Computed values

compound & space group & case & theory & ε(0) \\
\hline
K2AcLaSe4 & P2/m & on the lattice of K2AcLaS4 & PBEsol & 11 \\